DFT results

Calculations on S-site As (site 3 of 3) in Hg₆S₅Te (C2, #5) (1 in 15) with r2SCAN+D3(BJ) (remark: doubtful: two programs disagree under rev-vdW-DF2) yield a lattice constant a of 7.389 Å and a lattice constant b of 4.254 Å. With PBEsol, we obtain for Sn-site In in BaSnO₃ (barium metastannate) (P4/mmm, #123) (under -3% of biaxial strain in the (001) plane, 25% In) a lattice constant a of 4.001 Å, a lattice constant c of 4.270 Å, a mean distance from the doped site to its 6 nearest neighbours of 2.096 Å and a change in volume per atom of 1.518 %. Calculations on Sc-site Mg (site 2 of 2) in YSc₂GaN₄ (Pm, #6) (1 in 8) with r2SCAN yield a lattice constant a of 4.779 Å, a lattice constant b of 3.593 Å, a lattice constant c of 6.444 Å, a mean distance from the doped site to its 4 nearest neighbours of 2.147 Å and a change in volume per atom of -0.828 %. Calculations on Ti-site Pb in Ti₂ZnN MAX phase (1 in 16) with r2SCAN yield a lattice constant a of 3.020 Å, a lattice constant c of 13.56 Å, a mean distance from the doped site to its 3 nearest neighbours of 2.608 Å and a change in volume per atom of 2.969 %. Calculations on In-site Pt in 3R-silver indium oxide (1 in 7) with r2SCAN yield a lattice constant a of 3.274 Å, a lattice constant c of 19.09 Å, a mean distance from the doped site to its 6 nearest neighbours of 2.041 Å and a change in volume per atom of -0.297 %. Calculations on CoAl₄ (I4/mmm, #139) with r2SCAN yield a lattice constant a of 2.750 Å and a lattice constant c of 18.76 Å. Calculations on Te-site As in Cd₇S₃Se₂Te₂ (Imm2, #44) (1 in 4) with r2SCAN yield a lattice constant a of 4.206 Å, a lattice constant b of 30.40 Å, a lattice constant c of 6.218 Å, a mean distance from the doped site to its 4 nearest neighbours of 2.601 Å and a change in volume per atom of -1.805 %. Calculations on HfNiP (P6₃/mmc, #194) with r2SCAN yield a lattice constant a of 3.699 Å, a lattice constant c of 7.216 Å, a density of 10.41 g/cm³, a mean distance to the nearest neighbour of 2.356 Å and a shortest distance between two atoms of 2.136 Å. Calculations on Bi-site Pd in rhombohedral Ba₂BiTaO₆ (1 in 4) with r2SCAN yield a lattice constant a of 6.015 Å, a lattice constant c of 14.63 Å, a mean distance from the doped site to its 6 nearest neighbours of 2.252 Å and a change in volume per atom of -3.133 %. Calculations on titanite-type CaGe2O5 (C2/c) with PBEsol yield a lattice constant a of 6.559 Å, a lattice constant b of 8.797 Å and a lattice constant c of 6.895 Å. With r2SCAN, we obtain for Mn-site Ti in V₆MnIn (Pm3̄, #200) (1 in 4) a lattice constant a of 4.812 Å, a mean distance from the doped site to its 12 nearest neighbours of 2.745 Å and a change in volume per atom of 1.866 %. With r2SCAN+rVV10, we obtain for W₂MoVSe₈ (Pmm2, #25) a lattice constant a of 3.306 Å, a lattice constant b of 12.93 Å and a lattice constant c of 5.737 Å.